{"compound": "10 µm thick 4H-C layer doped at 1 × 10¹⁶ cm⁻³", "method": "Quantum ESPRESSO (PBE)", "remark": "an upper limit", "log10 of the tunnelling current at breakdown [A/cm²]": -20}
{"compound": "WZ-SiC layer (thickness d = 20 µm, doping N = 3 × 10¹⁵ cm⁻³)", "method": "Band-to-band tunnelling model with HSE06 gap and PBE momentum matrix elements", "remark": "an upper limit", "log10 of the tunnelling current at breakdown [A/cm²]": -20}
{"compound": "1.8 µm GaP region doped to a level of 1 × 10¹⁶ per cm³", "method": "band-to-band tunnelling in the simulated diode, from HSE06-matched PBE bands", "remark": "an upper limit", "log10 of the tunnelling current at breakdown [A/cm²]": -20}